Calculated properties

Within PBEsol on rescaled r2SCAN geometries, an isolated 0.65 nm thick (11-20) slab of molybdenum phosphide (P-6m2, #187) (thickness: 4 atomic layers, adsorbate: H (ordered, top side only), coverage: 5.6 atoms/nm²) (remark: functionals differ widely on its moments) is found to have a Fermi-level DOS normalized per conductor atom of 0.792 states/(eV atom).